Calculated properties

Mg3Pd4Al2 [P-3m1]; PET-MAD-S 1.6 (machine-learned potential); C<sub>44</sub> 43.65 GPa; Poisson's ratio from the Hill-averaged bulk and shear moduli 0.327; v<sub>L</sub> (polycrystal) 4.962 km/s; v<sub>t</sub> (polycrystal) 2.514 km/s; Debye temperature from elastic constants 337.4 K
BaMg2P2O8 [P-3]; SevenNet-0 (machine-learned potential); C<sub>44</sub> 21.58 GPa; Poisson's ratio from the Hill-averaged bulk and shear moduli 0.335; v<sub>L</sub> (polycrystal) 5.655 km/s; v<sub>t</sub> (polycrystal) 2.818 km/s; Debye temperature from elastic constants 375.4 K
Cd2Hg2SSe3 [P3m1]; PET-MAD-S 1.6 (machine-learned potential); C<sub>44</sub> 13.14 GPa; Poisson's ratio from the Hill-averaged bulk and shear moduli 0.357; v<sub>L</sub> (polycrystal) 3.272 km/s; v<sub>t</sub> (polycrystal) 1.543 km/s; Debye temperature from elastic constants 169.4 K
RbTlHg<sub>2</sub>Sb<sub>2</sub> [P-3m1]; vdW-DF2; C<sub>44</sub> 8.20 GPa; Poisson's ratio from the Hill-averaged bulk and shear moduli 0.285; v<sub>L</sub> (polycrystal) 2.160 km/s; v<sub>t</sub> (polycrystal) 1.185 km/s; Debye temperature from elastic constants 115.3 K
Cs2CdF4 [I4/mmm], on the lattice of Cs2MnF4; MACE-MPA-0 (machine-learned potential); C<sub>44</sub> 9.78 GPa; Poisson's ratio from the Hill-averaged bulk and shear moduli 0.332; v<sub>L</sub> (polycrystal) 3.509 km/s; v<sub>t</sub> (polycrystal) 1.761 km/s; Debye temperature from elastic constants 213.0 K
CaPdPtGe<sub>2</sub> [I-4m2]; MACE-MPA-0 (machine-learned potential); C<sub>44</sub> 25.71 GPa; Poisson's ratio from the Hill-averaged bulk and shear moduli 0.385; v<sub>L</sub> (polycrystal) 3.681 km/s; v<sub>t</sub> (polycrystal) 1.595 km/s; Debye temperature from elastic constants 200.5 K
barium nickel niobate [P-3m1]; CHGNet 0.3.0 (machine-learned potential); C<sub>44</sub> 47.84 GPa; Poisson's ratio from the Hill-averaged bulk and shear moduli 0.312; v<sub>L</sub> (polycrystal) 5.542 km/s; v<sub>t</sub> (polycrystal) 2.894 km/s; Debye temperature from elastic constants 398.6 K
SrAgTeBr [P4/nmm]; PET-OMat-S (machine-learned potential); C<sub>44</sub> 12.93 GPa; Poisson's ratio from the Hill-averaged bulk and shear moduli 0.328; v<sub>L</sub> (polycrystal) 2.787 km/s; v<sub>t</sub> (polycrystal) 1.411 km/s; Debye temperature from elastic constants 153.4 K
Ta2Cr3Ni [R-3m]; PET-OMat-S (machine-learned potential); C<sub>44</sub> 80.94 GPa; Poisson's ratio from the Hill-averaged bulk and shear moduli 0.337; v<sub>L</sub> (polycrystal) 5.236 km/s; v<sub>t</sub> (polycrystal) 2.594 km/s; Debye temperature from elastic constants 363.5 K
FeCo5Mg2 [I4/mmm]; MACE-MPA-0 (machine-learned potential); C<sub>44</sub> 101.3 GPa; Poisson's ratio from the Hill-averaged bulk and shear moduli 0.309; v<sub>L</sub> (polycrystal) 5.562 km/s; v<sub>t</sub> (polycrystal) 2.926 km/s; Debye temperature from elastic constants 418.2 K
SbGaF6 [R-3]; r2SCAN; C<sub>44</sub> 42.60 GPa; Poisson's ratio from the Hill-averaged bulk and shear moduli 0.130; v<sub>L</sub> (polycrystal) 3.383 km/s; v<sub>t</sub> (polycrystal) 2.206 km/s; Debye temperature from elastic constants 298.2 K
Ti4CrCu3 [P4/mmm]; PET-OMat-S (machine-learned potential); C<sub>44</sub> 41.65 GPa; Poisson's ratio from the Hill-averaged bulk and shear moduli 0.381; v<sub>L</sub> (polycrystal) 5.205 km/s; v<sub>t</sub> (polycrystal) 2.282 km/s; Debye temperature from elastic constants 315.3 K
Pt<sub>2</sub>NiAl<sub>3</sub> [P-4m2]; PET-OMat-S (machine-learned potential); C<sub>44</sub> 22.38 GPa; Poisson's ratio from the Hill-averaged bulk and shear moduli 0.424; v<sub>L</sub> (polycrystal) 4.316 km/s; v<sub>t</sub> (polycrystal) 1.570 km/s; Debye temperature from elastic constants 207.3 K
ScPt<sub>5</sub>In<sub>2</sub> [I4/mmm]; PET-OMat-S (machine-learned potential); C<sub>44</sub> 73.73 GPa; Poisson's ratio from the Hill-averaged bulk and shear moduli 0.334; v<sub>L</sub> (polycrystal) 4.072 km/s; v<sub>t</sub> (polycrystal) 2.035 km/s; Debye temperature from elastic constants 264.0 K
TaWTi<sub>3</sub>C<sub>5</sub> [R3m]; PET-MAD-S 1.6 (machine-learned potential); C<sub>44</sub> 194.3 GPa; Poisson's ratio from the Hill-averaged bulk and shear moduli 0.226; v<sub>L</sub> (polycrystal) 7.144 km/s; v<sub>t</sub> (polycrystal) 4.252 km/s; Debye temperature from elastic constants 642.1 K
Hf<sub>5</sub>Pd<sub>2</sub> [I4/mmm]; PET-OMat-S (machine-learned potential); C<sub>44</sub> 66.28 GPa; Poisson's ratio from the Hill-averaged bulk and shear moduli 0.316; v<sub>L</sub> (polycrystal) 3.612 km/s; v<sub>t</sub> (polycrystal) 1.872 km/s; Debye temperature from elastic constants 228.7 K
GaAl<sub>2</sub>Bi<sub>3</sub> [P3m1], with the lattice vectors of GaAl<sub>2</sub>Sb<sub>3</sub>; PET-OMat-S (machine-learned potential); C<sub>44</sub> 17.46 GPa; Poisson's ratio from the Hill-averaged bulk and shear moduli 0.346; v<sub>L</sub> (polycrystal) 3.571 km/s; v<sub>t</sub> (polycrystal) 1.732 km/s; Debye temperature from elastic constants 186.2 K
ScCr<sub>2</sub>AlO<sub>6</sub> [R3]; HSEsol; C<sub>44</sub> 140.7 GPa; highest spin magnetic moment among all atomic sites 2.599 μ_B; Poisson's ratio from the Hill-averaged bulk and shear moduli 0.282; v<sub>L</sub> (polycrystal) 9.314 km/s; v<sub>t</sub> (polycrystal) 5.129 km/s; Debye temperature from elastic constants 800.6 K
tetragonal lanthanum vanadate; MACE-MPA-0 (machine-learned potential); C<sub>44</sub> 35.25 GPa; Poisson's ratio from the Hill-averaged bulk and shear moduli 0.357; v<sub>L</sub> (polycrystal) 5.815 km/s; v<sub>t</sub> (polycrystal) 2.744 km/s; Debye temperature from elastic constants 367.8 K
NbTi3P2 [I4mm]; PBEsol; C<sub>44</sub> 97.46 GPa; Poisson's ratio from the Hill-averaged bulk and shear moduli 0.276; v<sub>L</sub> (polycrystal) 7.338 km/s; v<sub>t</sub> (polycrystal) 4.083 km/s; Debye temperature from elastic constants 555.4 K
TiLi [P4/nmm]; PET-MAD-S 1.6 (machine-learned potential); C<sub>44</sub> 27.39 GPa; Poisson's ratio from the Hill-averaged bulk and shear moduli 0.202; v<sub>L</sub> (polycrystal) 5.109 km/s; v<sub>t</sub> (polycrystal) 3.123 km/s; Debye temperature from elastic constants 387.6 K
Cd3Zn2Te5 [I-4m2]; Stillinger-Weber (force field); C<sub>44</sub> 21.56 GPa; Poisson's ratio from the Hill-averaged bulk and shear moduli 0.314; v<sub>L</sub> (polycrystal) 3.547 km/s; v<sub>t</sub> (polycrystal) 1.848 km/s; Debye temperature from elastic constants 194.7 K
YNi4GaAl2 [R-3m]; MACE-MPA-0 (machine-learned potential); C<sub>44</sub> 44.17 GPa; Poisson's ratio from the Hill-averaged bulk and shear moduli 0.322; v<sub>L</sub> (polycrystal) 5.128 km/s; v<sub>t</sub> (polycrystal) 2.627 km/s; Debye temperature from elastic constants 357.7 K
Mg<sub>2</sub>LiAlTe<sub>4</sub> [I-42m]; SevenNet-0 (machine-learned potential); C<sub>44</sub> 17.48 GPa; Poisson's ratio from the Hill-averaged bulk and shear moduli 0.321; v<sub>L</sub> (polycrystal) 3.504 km/s; v<sub>t</sub> (polycrystal) 1.801 km/s; Debye temperature from elastic constants 188.1 K